## ordered InAs0.5Sb0.5 (Pmc21), (1 1 0) surface, 15.4 Å film
r2SCAN results
mean nearest-neighbor separation: 2.676 Å
extent of the slab's atomic coordinates along the surface normal: 13.71 Å
closest atom–atom distance: 2.555 Å

## Zr6MnIn2 (P-62m)
r²SCAN-L results
D(E) averaged from about 0.4 eV below to about 0.4 eV above EF: 1.097 states/eV per atom